| formula | case | method | remark | free-surface segregation energy from a substitutional site in bulk Ru (negative if bound) (solute on the TiN fracture surface) [eV] |
|---|---|---|---|---|
| fluorine at the coincidence-lattice interface of ruthenium (0001) with the nitrogen-terminated (111) face of TiN | 1.01 nm² of interface per solute atom, surface cell ratio 16:13, relative rotation 13.9°, residual TiN strain 0.3% / 0.3% | r²SCAN | not checked against measurements; an idealized interface, with no sites tried inside the TiN | -5.77 |